Calculated properties

compound  space group  system  functional  remark  result
beta-Ga2O3  C2/m  Nb replacing Ga (Nb(Ga)), octahedrally coordinated Ga site, q = +2, defect density 1e20 cm⁻³, without phonon-carrier scattering  PBEsol (partly with r2SCAN force constants) + T-matrix and Boltzmann transport  the same calculation in r2SCAN missed its lab check on dopants that give free carriers; the defect's scattering is probably a little low  mean phonon-defect scattering rate at 1.5 THz (force-constant perturbation only) 4.4 ns⁻¹; mean phonon-defect scattering rate at 2 THz (force-constant perturbation only) 25 ns⁻¹; mean phonon-defect scattering rate at 3 THz (force-constant perturbation only) 120 ns⁻¹; mean phonon-defect scattering rate at 4 THz (force-constant perturbation only) 86 ns⁻¹; mean phonon-defect scattering rate at 6 THz (force-constant perturbation only) 79 ns⁻¹
4H-SiC  P63mc  Mo interstitial defect (Mo(i)), 4H polytype, neutral charge state, defect concentration 1 × 10²⁰ cm⁻³  r2SCAN + T-matrix and Boltzmann transport  this method missed its lab check  mean phonon-defect scattering rate at 2 THz (force-constant perturbation only) 0.18 ns⁻¹; mean phonon-defect scattering rate at 3 THz (force-constant perturbation only) 1.0 ns⁻¹; mean phonon-defect scattering rate at 4 THz (force-constant perturbation only) 3.7 ns⁻¹; mean phonon-defect scattering rate at 6 THz (force-constant perturbation only) 41 ns⁻¹; mean phonon-defect scattering rate at 8 THz (force-constant perturbation only) 160 ns⁻¹; mean phonon-defect scattering rate at 12 THz (force-constant perturbation only) 190 ns⁻¹
C  Fd-3m  Sc on C's site, charge +1, no free-carrier scattering, 1e20 defects/cm³  PBEsol (partly with r2SCAN force constants) + T-matrix and Boltzmann transport  the same calculation in r2SCAN missed its lab check on dopants that give free carriers; rough, as its electronic state depends on the k-points; rough, as it relaxed to another structure than r2SCAN's; that move may be an artifact of one k-point; rough, as its distortion may be an artifact of one k-point  mean phonon-defect scattering rate at 4 THz (force-constant perturbation only) 1.2 ns⁻¹; mean phonon-defect scattering rate at 6 THz (force-constant perturbation only) 7.4 ns⁻¹; mean phonon-defect scattering rate at 8 THz (force-constant perturbation only) 55 ns⁻¹; mean phonon-defect scattering rate at 12 THz (force-constant perturbation only) 170 ns⁻¹; mean phonon-defect scattering rate at 16 THz (force-constant perturbation only) 200 ns⁻¹; mean phonon-defect scattering rate at 24 THz (force-constant perturbation only) 140 ns⁻¹
wurtzite AlN  P63mc  Na on Al's site, charge -2, no free-carrier scattering, 1e20 defects/cm³  HSE06 (partly with r2SCAN force constants) + T-matrix and Boltzmann transport  the same calculation in r2SCAN missed its lab check on dopants that give free carriers; the defect's scattering is probably a little low  mean phonon-defect scattering rate at 2 THz (force-constant perturbation only) 0.53 ns⁻¹; mean phonon-defect scattering rate at 3 THz (force-constant perturbation only) 3.1 ns⁻¹; mean phonon-defect scattering rate at 4 THz (force-constant perturbation only) 16 ns⁻¹; mean phonon-defect scattering rate at 6 THz (force-constant perturbation only) 190 ns⁻¹; mean phonon-defect scattering rate at 8 THz (force-constant perturbation only) 120 ns⁻¹; mean phonon-defect scattering rate at 12 THz (force-constant perturbation only) 120 ns⁻¹
α-Al2O3  -  C replacing O (C(O)), charge state +4, off-site C (interstitial–vacancy-like), free-carrier scattering neglected, defect concentration 1×10²⁰ cm⁻³  HSE06 (partly with r2SCAN force constants) + T-matrix and Boltzmann transport  the same calculation in r2SCAN missed its lab check on dopants that give free carriers; the defect's scattering is probably a little low  mean phonon-defect scattering rate at 2 THz (force-constant perturbation only) 3.5 ns⁻¹; mean phonon-defect scattering rate at 3 THz (force-constant perturbation only) 24 ns⁻¹; mean phonon-defect scattering rate at 4 THz (force-constant perturbation only) 130 ns⁻¹; mean phonon-defect scattering rate at 6 THz (force-constant perturbation only) 370 ns⁻¹; mean phonon-defect scattering rate at 8 THz (force-constant perturbation only) 320 ns⁻¹; mean phonon-defect scattering rate at 12 THz (force-constant perturbation only) 300 ns⁻¹
wurtzite InN  P63mc  Zn on In's site, charge -1, no free-carrier scattering, 1e20 defects/cm³  PBEsol (partly with r2SCAN force constants) + T-matrix and Boltzmann transport  the same calculation in r2SCAN missed its lab check on dopants that give free carriers; the defect's scattering is probably a little low; the host's gap nearly or wholly closes in this functional  mean phonon-defect scattering rate at 0.5 THz (force-constant perturbation only) 0.0022 ns⁻¹; mean phonon-defect scattering rate at 1 THz (force-constant perturbation only) 0.048 ns⁻¹; mean phonon-defect scattering rate at 1.5 THz (force-constant perturbation only) 0.30 ns⁻¹; mean phonon-defect scattering rate at 2 THz (force-constant perturbation only) 1.2 ns⁻¹; mean phonon-defect scattering rate at 3 THz (force-constant perturbation only) 11 ns⁻¹; mean phonon-defect scattering rate at 4 THz (force-constant perturbation only) 18 ns⁻¹
InP  -  Sb replacing P (Sb(P)), electrically neutral, 1x10^20 defects/cc  HSE06 (partly with r2SCAN force constants) + T-matrix and Boltzmann transport  the same calculation in r2SCAN missed its lab check  mean phonon-defect scattering rate at 0.5 THz (force-constant perturbation only) 0.0044 ns⁻¹; mean phonon-defect scattering rate at 1 THz (force-constant perturbation only) 0.13 ns⁻¹; mean phonon-defect scattering rate at 1.5 THz (force-constant perturbation only) 2.2 ns⁻¹; mean phonon-defect scattering rate at 2 THz (force-constant perturbation only) 24 ns⁻¹; mean phonon-defect scattering rate at 3 THz (force-constant perturbation only) 15 ns⁻¹
ZnInGaO4  R3m  F on O's site, ordered model, (1 Ga + 3 Zn)-coordinated O site, charge +1, no free-carrier scattering, 1e20 defects/cm³  r2SCAN + T-matrix and Boltzmann transport  this method missed its lab check on dopants that give free carriers; the defect's scattering is probably a little low; the real, disordered material conducts heat much less well  mean phonon-defect scattering rate at 0.5 THz (force-constant perturbation only) 0.013 ns⁻¹; mean phonon-defect scattering rate at 1 THz (force-constant perturbation only) 0.29 ns⁻¹; mean phonon-defect scattering rate at 1.5 THz (force-constant perturbation only) 2.8 ns⁻¹; mean phonon-defect scattering rate at 2 THz (force-constant perturbation only) 44 ns⁻¹; mean phonon-defect scattering rate at 3 THz (force-constant perturbation only) 34 ns⁻¹; mean phonon-defect scattering rate at 4 THz (force-constant perturbation only) 38 ns⁻¹
ZnO  -  Sb replacing Zn (Sb(Zn)), charge state +3, free-carrier scattering neglected, defect concentration 1 × 10²⁰ cm⁻³  PBEsol (partly with r2SCAN force constants) + T-matrix and Boltzmann transport  the same calculation in r2SCAN missed its lab check on dopants that give free carriers; the defect's scattering is probably a little low; the change in the bonds probably reaches beyond the atoms calculated; the longest shear waves are probably too slow  mean phonon-defect scattering rate at 0.5 THz (force-constant perturbation only) 0.64 ns⁻¹; mean phonon-defect scattering rate at 1 THz (force-constant perturbation only) 10 ns⁻¹
zinc-blende GeSi  -  Li interstitial defect (Li(i)), ordered model, q = +1, n_def = 1×10²⁰ cm⁻³, without phonon-carrier scattering  HSE06 (partly with r2SCAN force constants) + T-matrix and Boltzmann transport  the same calculation in r2SCAN missed its lab check on dopants that give free carriers; the real, disordered material conducts heat much less well  mean phonon-defect scattering rate at 0.5 THz (force-constant perturbation only) 0.00060 ns⁻¹; mean phonon-defect scattering rate at 1 THz (force-constant perturbation only) 0.011 ns⁻¹; mean phonon-defect scattering rate at 1.5 THz (force-constant perturbation only) 0.070 ns⁻¹; mean phonon-defect scattering rate at 2 THz (force-constant perturbation only) 0.35 ns⁻¹; mean phonon-defect scattering rate at 3 THz (force-constant perturbation only) 11 ns⁻¹; mean phonon-defect scattering rate at 4 THz (force-constant perturbation only) 27 ns⁻¹